Simulation summary

| formula | space group | system | method | remark | result | lab value |
|---|---|---|---|---|---|---|
| Ti$_{3}$Sn$_{8}$TaO$_{16}$ | C222, orthorhombic | - | r2SCAN+U | - | maximum magnetic moment on an individual atom 0.65 Bohr magnetons; saturation magnetic polarisation J$_{s}$ 0.00 T; energy advantage of parallel spin alignment over the best alternative arrangement -8.7 meV per magnetic atom | - |
| Cu$_{6}$Au$_{3}$Be$_{2}$Zn$_{4}$ | I4/mmm, tetragonal | - | r2SCAN meta-GGA | - | mass density 10.85 g/cm3; E$_{hull}$ (compound itself excluded from the hull) 39 meV per atom; energy of cohesion 3.23 eV per atom; total density of states (TDOS) at E$_{F}$ 0.25 per eV per atom | - |
| Ba2NiScGeO3 | P4/nmm | - | r2SCAN+rVV10 | - | total magnetic moment per atom 0.0 μ_B/atom | - |
| Li$_{3}$CuF$_{6}$ | Ia-3, cubic | - | r2SCAN+U | - | shear modulus 32 GPa; tensile modulus 81 GPa | - |
| Zn$_{5}$In$_{4}$Ga$_{4}$S$_{17}$ | I-4, tetragonal | (321) slab | r2SCAN+rVV10 | - | surface formation energy 0.7 J m⁻² | - |
| TlMoO$_{3}$ | Pm-3m, cubic | (110) slab | r2SCAN+rVV10 | - | surface formation energy 0.8 J m⁻² | - |
| Ba8HfIr4Ta3O24 | Pm-3m | (210) surface | r2SCAN meta-GGA | - | surface formation energy 1.6 J m⁻² | - |
| InVI3 | P63/mmc | - | r2SCAN+rVV10 | - | maximum magnetic moment on an individual atom 2.57 Bohr magnetons; saturation magnetic polarisation J$_{s}$ 0.00 T; energy advantage of parallel spin alignment over the best alternative arrangement -93 meV per magnetic atom | - |
| YZnAsO | P6$_{3}$mc, hexagonal | - | r2SCAN+rVV10 | - | cell volume per atom 18 A^3/atom | - |
| HfNi$_{2}$Pt | Cmcm, orthorhombic | - | r2SCAN meta-GGA | - | total magnetic moment per atom 0.0 μ_B/atom | - |
| Na$_{2}$TaW$_{5}$N$_{8}$ | P6$_{3}$/mmc, hexagonal | - | r2SCAN meta-GGA | - | shear modulus 164 GPa; tensile modulus 405 GPa | - |
| Fe$_{2}$Co | I4/mmm, tetragonal | (213) slab | r2SCAN meta-GGA | - | E$_{vac}$ − E$_{F}$ 4.1 eV | - |
| UZr$_{7}$B$_{16}$ | P6/mmm, hexagonal | - | r2SCAN meta-GGA | - | formation energy from the elements -0.9 eV per atom | - |
| MnFe$_{6}$Co | P4/mmm, tetragonal | (104) slab | r2SCAN meta-GGA | - | surface formation energy 2.5 J m⁻² | - |
| ScTlB | R-3m, rhombohedral | - | r2SCAN meta-GGA | - | cell volume per atom 17 A^3/atom | - |
| GeAs$_{2}$O$_{5}$ | Pbcn, orthorhombic | (110) slab | r2SCAN meta-GGA | - | surface formation energy 0.2 J m⁻² | - |
| Mg$_{11}$Zn$_{4}$TiS$_{16}$ | Fmm2, orthorhombic | - | r2SCAN meta-GGA | - | computed bandgap energy 0.0 eV | - |
| InAsSe$_{3}$ | Cmc2$_{1}$, orthorhombic | - | rev-vdW-DF2 | - | formation energy from the elements -0.3 eV per atom | - |
| SrTa$_{4}$O$_{11}$ | P6$_{3}$22, hexagonal | spin-unpolarized | r2SCAN meta-GGA | - | bulk modulus B 188 GPa | - |
| Ca$_{2}$ZnN$_{2}$ | I4/mmm, tetragonal | (110) slab | r2SCAN meta-GGA | - | E$_{vac}$ − E$_{VBM}$ 3.6 eV | - |
| Bi2O3 | P-421c | - | HSE06 hybrid DFT | - | computed bandgap energy 2.7 eV | band gap 2.58 eV (β, indirect) |
| V$_{12}$O$_{19}$ | P-1, triclinic | - | r2SCAN meta-GGA | the magnetic order is undecided | total magnetic moment per atom 0.0 μ_B/atom | - |
| KNa$_{2}$AuO$_{2}$ | Ibam, orthorhombic | - | r2SCAN meta-GGA | - | computed bandgap energy 2.2 eV | - |
| Cd$_{5}$Al$_{4}$S$_{11}$ | C2, monoclinic | - | r2SCAN+rVV10 | - | cell volume per atom 23 A^3/atom | - |
| Ti$_{20}$Ga$_{7}$Sn$_{8}$ | C2/m, monoclinic | - | r2SCAN meta-GGA | - | bulk modulus B 116 GPa | - |
| ordered Ga$_{0.5}$Al$_{0.5}$P | P-4m2, tetragonal | - | HSE06 with spin-orbit coupling where it matters, averaged at 300 K, over all directions | - | average hole effective mass (HSE06) 0.59 m0 | - |
| TiPd4Zn3 | P21/m | (001) surface | r2SCAN meta-GGA | - | E$_{vac}$ − E$_{F}$ 4.7 eV | - |
| Rb$_{2}$BaSiO$_{4}$ | P2$_{1}$3, cubic | (110) slab | r2SCAN meta-GGA | - | E$_{vac}$ − E$_{VBM}$ 4.4 eV | - |
| NdMnGe | P4/nmm | - | r2SCAN meta-GGA | - | cell volume per atom 22 A^3/atom | - |
| Cu$_{2}$Pa$_{4}$O$_{11}$ | C2/c, monoclinic | - | r2SCAN meta-GGA | - | cell volume per atom 16 A^3/atom | - |
| NaNb$_{8}$C$_{6}$As$_{4}$ | P2/m, monoclinic | - | r2SCAN meta-GGA | - | bulk modulus B 100 GPa | - |
| Lu$_{4}$Cu$_{3}$Ag | Im-3m, cubic | (211) slab | r2SCAN meta-GGA | - | surface formation energy 1.4 J m⁻² | - |